Calculated properties

Compound & Symmetry & Method & Remark & net magnetization [μ_B/atom] \\
\hline
VCo4Ga3 & I4/mmm, No. 139 & r2SCAN+SOC & - & 0.31 \\
Hf5CrN6 & C2/m, No. 12 & vdW-DF2 & not the ground state & 0.18 \\